Simulation summary

[PBEsol] (100) Sr₂Pt₂Pd₂P₃ surface (I4̄m2), slab thickness = 8.3 Å: work function Φ = 3.98 eV
[r2SCAN+D3(BJ)-ATM] CaPdCd (Pnma), (001) surface, 8.4 Å film: work function Φ = 2.93 eV